Zr₆SiSb₂ in P31m, No. 157
functional: DFT (r2SCAN)
mean density of states in a window of roughly ±0.4 eV centred on E_F: 0.554 states/eV per atom

MgZn6O7 in R3, neutral H interstitial, 28-atom cell
functional: DFT (r2SCAN)
maximum change in position of a host atom: 0.290 Å

FeNi2 in Cmcm
functional: DFT-PBEsol
longitudinal sound velocity v_l (polycrystalline): 6.273 km/s
polycrystalline shear wave velocity: 3.377 km/s
θ_D^el: 509.9 K

VSn₂ in I4/mcm, No. 140, (101) slab, 4.1 Å film
functional: HSEsol
remark: doubtful
work function: 4.20 eV

ScCu5 in P6/mmm
functional: vdW-DF3-opt1
mean density of states in a window of roughly ±0.4 eV centred on E_F: 0.595 states/eV per atom

K3F2Br in Immm, (100) surface, 6.4 Å film
functional: HSEsol
computed energy gap: 4.26 eV

Ba2Ca2As2O in I4/mmm, neutral Ca-on-Ba antisite, 35-atom cell, from the pure elements
functional: optB86b-vdW
remark: doubtful: it includes the strain energy of another functional's geometry
defect formation enthalpy ΔH_f: 0.24 eV

InAl₂Se₃ in C2/m, No. 12
functional: HSE06+D3
conduction-band effective mass: 0.33 mₑ

WSnS₂Se₂ in Cm, No. 8, two-dimensional crystal, 2 layers
functional: r2SCAN+SOC
mean density of states in a window of roughly ±0.2 eV centred on E_F: 0.311 states/eV per atom

Co₃Zn in R3̄m, No. 166
functional: DFT (r2SCAN)
lowest q = 0 optical phonon frequency ν_opt (minus sign if imaginary): 92.75 cm^-1

Ti₅Ta₃C₄ in Cm, No. 8, Si atom occupying a C lattice site (Si(C)) (next to 2 Ta and 4 Ti), 1 in 8
functional: DFT-PBEsol
substitutional energy: 3.31 eV

RbTlAu2I4 in I222, (010) surface, 4.3 Å film
functional: r2SCAN+rVV10
electron affinity (EA): 2.70 eV

VMn₅Ga₄ in P4/mmm, No. 123, (110) slab, 6.0 Å film
functional: DFT-PBEsol
remark: doubtful
mean nearest-neighbour (NN) spacing: 2.500 Å
geometric slab thickness excluding atomic radii: 4.701 Å
minimum nearest-neighbour distance: 2.402 Å

BaSr₂InO in P4/mmm, No. 123, neutral Sr vacancy (V(Sr)), 30-atom cell
functional: EV93
mean density of states in a window of roughly ±0.4 eV centred on E_F: 0.689 states/eV per atom

Hf₄Co₇Ge₆ in Im3̄m, No. 229, In atom occupying a Hf lattice site (In(Hf)), 1 in 8
functional: r2SCAN+rVV10
substitutional energy: 2.68 eV

TiRhAl₅ in P4/mmm, No. 123
functional: MS0
mean density of states in a window of roughly ±0.4 eV centred on E_F: 0.366 states/eV per atom

TbPtP in P6̄m2, No. 187, (112̄0) slab, 4.1 Å film
functional: DFT (r2SCAN)
computed energy gap: 0.00 eV

La₂AlSi in P2₁/m, No. 11, (100) slab, 11.7 Å film
functional: DFT (r2SCAN)
mean nearest-neighbour (NN) spacing: 2.879 Å
geometric slab thickness excluding atomic radii: 9.765 Å
minimum nearest-neighbour distance: 2.579 Å

Ba₂TaO₄ in I4/mmm, No. 139
functional: hybrid DFT (HSE06)
mean density of states in a window of roughly ±0.4 eV centred on E_F: 0.264 states/eV per atom

Fr₂WOCl₅ in I4mm, No. 107, S atom occupying an O lattice site (S(O)), 1 in 4
functional: DFT (LDA)
mean density of states in a window of roughly ±0.4 eV centred on E_F: 0.364 states/eV per atom

Sn₃AsTe₂, (110)-oriented slab, about 12 Å thick (on the ordered crystal's own axes)
functional: HSE12s
remark: doubtful: this k-mesh is coarse for a metal
work function: 4.47 eV

CoPt2Ni in R-3m, (11-20) surface, 8.0 Å film
functional: DFT (r2SCAN)
mean nearest-neighbour (NN) spacing: 2.528 Å
geometric slab thickness excluding atomic radii: 6.650 Å
minimum nearest-neighbour distance: 2.443 Å

ordered In₀.₂₅Ga₀.₇₅ in P4mm, No. 99
functional: vdW-DF-cx
mean density of states in a window of roughly ±0.4 eV centred on E_F: 0.378 states/eV per atom

PdTa₂S₄TeSe in Cm, No. 8
functional: MACE-MPA-0 (machine-learned potential)
remark: doubtful: it includes the strain energy of another functional's geometry
mixing energy relative to PdTa₂S₄Se₂ and PdTa₂S₄Te₂ in the C2/m structure: -2.191 meV atom⁻¹

AgSn2Sb in R-3m
functional: DFT-PBEsol
stiffness matrix element C13: 56.88 GPa
stiffness matrix element C33: 68.57 GPa
stiffness matrix element C44: 38.16 GPa
Poisson's ratio (Voigt–Reuss–Hill average): 0.382
longitudinal sound velocity v_l (polycrystalline): 3.294 km/s
polycrystalline shear wave velocity: 1.440 km/s

LaYAgZn in P4mm, (110) surface, 5.1 Å film
functional: DFT (r2SCAN)
computed energy gap: 0.00 eV

NbWS₃Se in P3m1, No. 156, neutral S vacancy (V(S)) (site 1 of 6), 48-atom cell
functional: DFT (r2SCAN)
mean density of states in a window of roughly ±0.4 eV centred on E_F: 0.392 states/eV per atom

InGaSe3 in C2/m
functional: HSE06+D3(BJ)
computed widest gap in the density of states around E_F: 1.411 eV
computed ε(lowest unoccupied) − ε(highest occupied): 1.411 eV

CrIrGa₂ in Fm3̄m, No. 225, (110) slab, 6.4 Å film
functional: DFT (r2SCAN)
work function: 4.83 eV

Rh₁₄CuAl in P4/mmm, No. 123, neutral Rh vacancy (V(Rh)) (site 1 of 5), 32-atom cell
functional: DFT (r2SCAN)
mean density of states in a window of roughly ±0.4 eV centred on E_F: 1.234 states/eV per atom

TiRuO3 in R-3, neutral C interstitial, 40-atom cell
functional: hybrid DFT (HSE06)
computed widest gap in the density of states around E_F: 1.502 eV
computed ε(lowest unoccupied) − ε(highest occupied): 1.502 eV

Hf2Co4Ga3 in C2/m, (110) surface, 11.1 Å film
functional: DFT-PBEsol
work function: 3.52 eV